Computed values

Task: estimate the r²SCAN result for the complex formed by fluorine substituting for oxygen and nitrogen substituting for oxygen in α-quartz SiO2.
Answer: binding energy (positive if they attract) (F_O(-1) + N_O(-1) → F_O–N_O(-2)) -0.64 eV

Task: estimate the HSE06 + spin-orbit coupling result for the GaN–InGaN (In fraction 0.125) heterointerface grown on GaN(10−10) (remark: this method failed a lab check: barrier for holes).
Answer: hole barrier from the first layer into the second -0.130 eV

Task: estimate the r²SCAN result for BeS (R3m, No. 160).
Answer: refractive indices for light polarised (across c) 2.224 and refractive indices for light polarised (along c) 2.227

Task: estimate the r²SCAN result for Sr2PdAu3Ge4 (P-4m2, No. 115).
Answer: shear modulus 19.9 GPa, Young's modulus 55.3 GPa, Poisson ratio 0.39 and universal anisotropy index 0.58

Task: estimate the r²SCAN result for a-Fe61Nb15Si14B10 (remark: a learned potential made the glass; the density missed its lab check).
Answer: Young's modulus 136.341 GPa, mean coordination by solid-angle shells 12.165 and mean bond length by solid-angle shells 2.591 Å

Task: estimate the r2SCAN+U result for a statistically disordered mixed crystal of Ni0.375Zn0.625WO4 (P2/c, No. 13).
Answer: net spin moment 0.00 μB/atom

Q: What does r²SCAN give for Li2CdSiO4 (Pmn2_1, No. 31)?
A: The switching barrier upper bound is 117 meV/atom, the polar well depth upper bound is 117 meV/atom and the non-polar reference's energy above the crystal is 117 meV/atom.

Task: estimate the r²SCAN result for the 197Au Mössbauer effect in La3AuZn (Cmcm, No. 63).
Answer: quadrupole splitting (Au) -0.23 mm/s, field gradient Vzz (Au) -2.17 ×10²¹ V/m² and field gradient's asymmetry (Au) 0.31

Q: What does r2SCAN+rVV10 with HSE06 band edges give for TlInSe2(211) on a MgO(100) substrate (remark: this method missed its lab check)?
A: The conduction offset (film less substrate) is -3.54 eV.

Task: estimate the r2SCAN + spin-orbit coupling result for MnNi3Ge2 (P6_3/mmc, No. 194).
Answer: orbital moments (spins along c, Mn) 0.018 μB and orbital moments (spins along a, Mn) 0.014 μB

Q: What does r2SCAN + spin-orbit coupling give for La3Si3Cl2 (C2/m, No. 12) (remark: The undoped crystal's own electrons and holes change the coefficient by 10 μV/K or more up to 10²¹ per cm³ at 300 K, up to 10²¹ at 600 K and up to 10²¹ at 900 K, and the second set's often at heavier doping and lower temperature too. Those values, of which some even have their sign reversed, hang on the overlap, and on giving electrons and holes the same relaxation time. r2SCAN can close a real gap. HSE06 gives these bands no gap)?
A: The undoped Seebeck coefficient (300 K) is -5 μV/K, the undoped Seebeck coefficient (600 K) is -15 μV/K and the undoped Seebeck coefficient (900 K) is -26 μV/K.

Task: estimate the r2SCAN + spin-orbit coupling result for La3Fe2Si2N3 (I4/mmm, No. 139).
Answer: magnetic anisotropy constant 0.62 MJ/m³, magnetic anisotropy energy 0.31 meV per magnetic atom, magnetic anisotropy field 5.6 T, magnetic hardness parameter 3.16 and bound on the energy product 16 kJ/m³

Q: What does r2SCAN+U+rVV10 give for Fe(O2)F2 (P-1)?
A: The hole density of states mass is 22 m_e, the effective density of valence states at 300 K is 2.6e+21 per cm³ and the distance to the next valence band of its spin is 1.08 eV.

Task: estimate the r²SCAN result for orthorhombic perovskite CaOsO3.
Answer: quadrupole coupling size (Os) 224 MHz and highest NQR line (Os) 119 MHz

Q: What does r2SCAN with HSE06 band edges give for erbium substituting for hafnium in Hf3O3N2 (Cmcm, No. 63) (4c site at fractional coordinates (0, 0.19, 0.25), growth optimized for forming this defect) (remark: further charges may be stable)?
A: The formation energy with Fermi level in mid gap is 0.91 eV.

Task: estimate the r2SCAN + spin-orbit coupling result for Mn2Ga (I4/mmm).
Answer: magnetic anisotropy constant -1.35 MJ/m³ and magnetic anisotropy energy -0.18 meV per magnetic atom
Experimentally, Mn2Ga (D0_22, I4/mmm) has a magnetic anisotropy constant of 2.35 MJ/m³ (298 K).